Simulation summary

amorphous ternary oxide containing indium and zinc in a mole ratio of 1 to 5, Zn atom (bonded to 3 O; to 4 O without the defect; 2.62 Å from the defect) at an O vacancy (charge +2; the missing O was bonded to 4 Zn; nearest metals Zn at 2.1 Å, Zn at 2.5 Å, Zn at 2.6 Å, Zn at 2.7 Å and Zn at 3.7 Å) by LAK on r2SCAN geometries (remark: such values missed their lab check; a learned potential made the glass; includes a lasting rearrangement of the glass) → ⁶⁷Zn quadrupole coupling C_Q (eQV_zz/h) 47.1 MHz
free-standing (101) slab of tetragonal (P42/nmc) HfO₂ with 5 cation layers, Miller indices based on a 3.6 × 3.6 × 5.2 Å unit cell, replacement of 3 O with 2 N, 1 such per 45 Å² cell on each surface by r2SCAN+rVV10 (remark: not checked against measurements; it may have no barrier to the lower form; only metastable) → average nearest-neighbour bond length in cation plane 1 counted inwards from the surface (mean of upper and lower faces) 2.111 angstrom, average nearest-neighbour bond length in cation plane 2 counted inwards from the surface (mean of upper and lower faces) 2.169 angstrom, average nearest-neighbour bond length in cation plane 3 counted inwards from the surface (mean of upper and lower faces) 2.146 angstrom
[Cd(HPO₄)(H₂O)₅]⁰(aq), distorted octahedral, singlet, ligand bound by 1 phosphoryl O, protonated at phosphoryl O; ligand, in any protonation state: phosphate by ωB97M-V/SMD//B3LYP-D4 with no outer waters → HOMO energy level (E_HOMO) -9.673 eV, energy of the lowest unoccupied molecular orbital (which may be diffuse) 0.367 eV, gas-to-solution transfer energy (continuum solvent model) -301.4 kJ/mol, dipole moment 21.76 D
β-Si₃N₄(0001) with 6.0 OH/nm² and 6.0 NH/nm², reaction C3H9Si* + H2 → C3H10Si + H* at a full inhibitor layer of (dimethylamino)trimethylsilane (bound by SiMe3(NMe2) + H* → SiC3H9* + C2H7N; 2.0 per nm²), 1.50 nm² surface unit cell by r2SCAN+rVV10 (remark: the slab has a lower form) → newly formed H-O bond length in the product 0.97 angstrom